Compound; System; Method; Remark; Result
amorphous HfO2 layer between (001)-oriented TiN electrodes with an additional 5.2 oxygen atoms per square nanometre; "Al on N's site (0.7 Å outside the electrode's outer plane; nearest its centre are Al at 0.0 Å, O at 1.7 Å and O at 1.8 Å) in a stack"; PBEsol on r²SCAN geometries; "atoms' shifts narrowly missed their lab check; one small model of the interface; the stack has a lower, rebuilt form; includes a wider rearrangement of the stack; atoms move off their sites"; "initial-state Ti 2p binding-energy shift caused by the defect (one atom 2.9 Å from the defect's centre) -0.30 eV; initial-state Hf 4f binding-energy shift caused by the defect (one atom 3.1 Å from the defect's centre) -0.11 eV; initial-state N 1s binding-energy shift caused by the defect (one atom 3.1 Å from the defect's centre, the lower in value of 2 sorts there) -0.23 eV; initial-state N 1s binding-energy shift caused by the defect (one atom 3.1 Å from the defect's centre, the higher in value of 2 sorts there) 0.11 eV; initial-state Ti 2p binding-energy shift caused by the defect (one atom 3.2 Å from the defect's centre, the lower in value of 2 sorts there) -0.27 eV; initial-state Ti 2p binding-energy shift caused by the defect (one atom 3.2 Å from the defect's centre, the higher in value of 2 sorts there) 0.31 eV"
MIM capacitor with TiN(001) electrodes, amorphous HfO2 and amorphous SiO2 dielectrics and 1.7 added O per nm²; "O vacancy (2.1 Å into the amorphous HfO2 from the electrode's outer plane; nearest its centre are N at 0.1 Å, Hf at 1.9 Å and Ti at 2.0 Å) in a stack"; PBEsol on r²SCAN geometries; "atoms' shifts narrowly missed their lab check; one small model of the interface; includes a wider rearrangement of the stack; atoms move off their sites"; "initial-state Ti 2p binding-energy shift caused by the defect (mean over 2 atoms 3.6 Å from the defect's centre) -0.24 eV; initial-state Hf 4f binding-energy shift caused by the defect (one atom 3.6 Å from the defect's centre) -0.05 eV"
o-phase Hf0.5Zr0.5O2 MIM stack (TiN(111) electrodes, O excess of 5.6 atoms nm⁻²); "Cl on O's site (1.6 Å into the orthorhombic Hf0.5Zr0.5O2 from the electrode's outer plane that the polarization points away from; nearest its centre are Cl at 0.0 Å, Ti at 2.4 Å and Ti at 2.5 Å) in a stack"; PBEsol on r²SCAN geometries; "atoms' shifts narrowly missed their lab check; one small model of the interface; the oxide has a head-to-head domain wall"; "initial-state Ti 2p binding-energy shift caused by the defect (one atom 2.4 Å from the defect's centre) -0.49 eV; initial-state Ti 2p binding-energy shift caused by the defect (one atom 2.5 Å from the defect's centre) -0.29 eV; initial-state Zr 3d binding-energy shift caused by the defect (one atom 2.5 Å from the defect's centre) 0.02 eV; initial-state Ti 2p binding-energy shift caused by the defect (one atom 2.6 Å from the defect's centre) -0.28 eV; initial-state O 1s binding-energy shift caused by the defect (one atom 2.8 Å from the defect's centre, the lower in value of 2 sorts there) -0.07 eV; initial-state O 1s binding-energy shift caused by the defect (one atom 2.8 Å from the defect's centre, the higher in value of 2 sorts there) 0.05 eV"
TiN(001)/m-ZrO2(010)/TiN(001) (+5.5 O/nm²); "Cl on O's site (2.1 Å into the monoclinic ZrO2(010) from the electrode's outer plane; nearest its centre are Cl at 0.0 Å, Ti at 2.4 Å and Zr at 2.5 Å) in a stack"; PBEsol on r²SCAN geometries; "atoms' shifts narrowly missed their lab check; one small model of the interface"; "initial-state Ti 2p binding-energy shift caused by the defect (one atom 3.2 Å from the defect's centre) -0.01 eV; initial-state O 1s binding-energy shift caused by the defect (one atom 3.2 Å from the defect's centre) 0.10 eV; initial-state Zr 3d binding-energy shift caused by the defect (one atom 3.3 Å from the defect's centre) 0.06 eV; initial-state N 1s binding-energy shift caused by the defect (one atom 3.4 Å from the defect's centre) -0.05 eV"